Q: What does optB88-vdW//rev-vdW-DF2 give for the reaction Al(CH3)* → Al* + CH3* on Al-terminated Al3Ta(110) precovered with 17.2 Al per nm² (1.4 nm² cell) (remark: the same calculation in rev-vdW-DF2 missed its lab check on clean surfaces' barriers; the surface itself rearranges; the saddle has no imaginary mode on a rigid slab)?
A: The reverse activation barrier from the separately adsorbed products is 0.32 eV.

Q: What does RPBE//rev-vdW-DF2 give for the surface reaction of adsorbed SiH4 with adsorbed F, giving adsorbed SiH3 and HF, on Si-terminated tetragonal WSi2(112) carrying 16.9 pre-adsorbed F per nm² (slab cell with a surface area of 1.24 nm²) (remark: the surface itself rearranges; the layer rearranges into a higher form than its reference, and a lower one may exist; the layer has a lower arrangement that the search missed; may include a further rebuilding of the surface)?
A: The reverse activation barrier from the separately adsorbed products is 2.03 eV.

Q: What does r2SCAN+rVV10//rev-vdW-DF2 give for the reaction H2O* → OH* + H* on Mo(110) precovered with 2.3 acac per nm² (1.75 nm² cell, acac: acetylacetonate) (remark: the same calculation in rev-vdW-DF2 missed its lab check on clean surfaces' barriers; the layer rearranges into a lower form than its reference; the layer has a lower arrangement that the search missed; the barrier may be too high, as the path starts above the reactants' lowest state)?
A: The reverse activation barrier from the separately adsorbed products is 1.90 eV.

Q: What does r2SCAN+rVV10//rev-vdW-DF2 give for decomposition of Si3H8* to SiH3SiH2SiH2* + H* on Ru/Si-terminated RuSi(110) in the CsCl structure type, preloaded with 14.4 Si/nm² (slab cell with a surface area of 0.97 nm²) (remark: the same calculation in rev-vdW-DF2 missed its lab check on clean surfaces' barriers; the surface itself rearranges)?
A: The reverse activation barrier from the separately adsorbed products is 1.15 eV.

Task: estimate the rev-vdW-DF2 result for the reaction CH3CH2I* → CH3CHI* + H* on Ru(0001) precovered with 5.9 CH3 per nm² (1.02 nm² cell) (remark: this method missed its lab check on clean surfaces' barriers; an adsorbed state may be short-lived; the barrier may be too high, as the path starts above the reactants' lowest state).
Answer: reverse activation barrier from the separately adsorbed products 0.74 eV

Task: estimate the RPBE//rev-vdW-DF2 result for Si3H8(a) → SiH3SiH2SiH2(a) + H(a) on Si-terminated Mo3Si(110) predosed to a coverage of 8.9 Cl atoms/nm² (slab cell with a surface area of 1.35 nm²) (remark: the surface itself rearranges; the layer rearranges into a higher form than its reference, and a lower one may exist; an adsorbed state may be short-lived; the barrier may be too high, as the path starts above the reactants' lowest state; the saddle has no imaginary mode on a rigid slab; the barrier may be too low, as DFT didn't follow the whole path).
Answer: reverse activation barrier from the separately adsorbed products 1.35 eV

Q: What does r2SCAN+rVV10//rev-vdW-DF2 give for the surface reaction NiCl2(ads) → NiCl(ads) + Cl(ads) on NiSi(111) (Ni/Si termination, Ni precoverage 7.8 nm⁻²) (slab cell with a surface area of 1.16 nm²) (remark: the same calculation in rev-vdW-DF2 missed its lab check on clean surfaces' barriers; the barrier may be too high, as the path starts above the reactants' lowest state; the saddle has no imaginary mode on a rigid slab)?
A: The reverse activation barrier from the separately adsorbed products is 0.52 eV and the energy of the transition state relative to the gas-phase reactant is -4.16 eV.

Task: estimate the RPBE//rev-vdW-DF2 result for SiH2Cl2(a) → SiHCl2(a) + H(a) on Si-terminated TaSi2(10-12) predosed to a coverage of 6.5 I atoms/nm² (slab cell with a surface area of 1.53 nm²) (remark: the surface itself rearranges; the layer rearranges into a higher form than its reference, and a lower one may exist; an adsorbed state may be short-lived; the barrier may be too high, as the path starts above the reactants' lowest state; the search may have missed a lower arrangement of the layer).
Answer: reverse activation barrier from the separately adsorbed products 2.22 eV